Formula, Space group, Case, Theory, RPBE ΔE_ads(*H) [eV], "OH adsorption energy using the revised PBE functional of Hammer, Hansen and Nørskov [eV]", E_ads(H) − E_ads(OH) (RPBE) [eV]
CsBaFe₄As₄, "Cmmm, No. 65", (010) surface, RPBE, -0.07, -1.40, 1.32